DFT results

Cl/Si(111) (initially one Cl atop each surface Si) with 0.9 × 10¹⁴ cm⁻² of the Cl replaced by F, recoil ejection of SiF from the surface, kick along the outward normal to the group SiF as a whole, which has 3 Si-Si bonds to the surface and whose Si lies 2.07 Å below the highest atom, 1.15 nm² cell at 0 K, one trajectory after a recoil of 7.732 eV / r²SCAN molecular dynamics / backward pull on the SiF unit 113.59 fs into the trajectory: 0.38 eV/Å / backward pull on the SiF unit 139.74 fs into the trajectory: 0.25 eV/Å